formula & symmetry & case & functional & remark & surface energy [J/m²] \\
\hline
(1 1 0) TiV$_{6}$Ge surface & Pm$\bar{3}$, No. 200 & - & DFT (r2SCAN) & - & 2.6 \\
(0 0 1) KRh$_{2}$P$_{2}$ surface & I4/mmm, No. 139 & - & DFT (r2SCAN) & - & 0.4 \\
Sr4Zr3TiO12 & P4/mmm & (100) surface & DFT (r2SCAN) & perhaps lowered by a distortion & 1.1 \\
(1 1 1) TiCuSiAs surface & P4/nmm, No. 129 & - & DFT (r2SCAN) & - & 1.4 \\
(0 0 1) SrPt$_{3}$O$_{6}$ surface & Cmmm, No. 65 & - & DFT (r2SCAN) & may be polar & 1.2 \\
(1 0 0) MgCdGa$_{4}$S$_{8}$ surface & P$\bar{4}$, No. 81 & - & DFT (r2SCAN) & - & 0.8 \\
(2 1 1) Hg$_{2}$GeSiAs$_{4}$ surface & I$\bar{4}$, No. 82 & - & r2SCAN+rVV10 & - & 0.7 \\
(1 1 0) Heusler Co$_{2}$FeSn surface & Fm$\bar{3}$m, No. 225 & - & DFT (r2SCAN) & - & 1.7 \\
(1 0 0) AgV$_{2}$O$_{6}$ surface & P$\bar{1}$, No. 2 & - & DFT (r2SCAN) & - & 0.6 \\
(1 0 $\bar{1}$) Cu$_{2}$ZnSiTe$_{2}$Se$_{2}$ surface & P1, No. 1 & - & DFT (r2SCAN) & - & 0.4 \\
(0001) NiTi$_{3}$S$_{6}$ surface & R$\bar{3}$, No. 148 & - & DFT (r2SCAN) & - & 0.4 \\
(1 0 0) LiLa$_{3}$Ti$_{4}$O$_{12}$ surface & Cm, No. 8 & - & r2SCAN+rVV10 & - & 1.4 \\
Mg2ScSbO6 & R3 & (10-17) surface & DFT (r2SCAN) & may be polar & 1.8 \\
K3TbF6 & P21/c & (010) surface & DFT (r2SCAN) & - & 0.4 \\
(1 0 3) Y$_{5}$AsS$_{4}$ surface & Immm, No. 71 & - & DFT (r2SCAN) & - & 0.9 \\
(1 1 1) ZrTi$_{2}$Sb surface & Cmcm, No. 63 & - & DFT (r2SCAN) & - & 1.6 \\
(2 0 1) CsI$_{2}$F surface & P4/mmm, No. 123 & - & r2SCAN+rVV10 & - & 0.2 \\
(11$\bar{2}$0) Zn$_{3}$Ga$_{2}$O$_{6}$ surface & R3m, No. 160 & - & DFT (r2SCAN) & - & 1.0 \\
(3 3 1) Na$_{2}$Pd$_{6}$B surface & Fm$\bar{3}$m, No. 225 & - & DFT (r2SCAN) & - & 1.3 \\
(2 1 1) Os$_{3}$Ge$_{7}$ surface & Im$\bar{3}$m, No. 229 & - & DFT (r2SCAN) & - & 1.2 \\
(0 1 1) Ta$_{6}$Mo$_{5}$Ir surface & Immm, No. 71 & - & DFT (r2SCAN) & - & 3.3 \\
(1 0 0) perovskite SrIrO$_{3}$ surface & - & - & DFT (r2SCAN) & - & 1.1 \\
Lu2ZrO5 & C2/m & (20-1) surface & DFT (r2SCAN) & - & 0.7 \\
SrPd8Cu4 & I4/mmm & (321) surface & DFT (r2SCAN) & - & 1.6 \\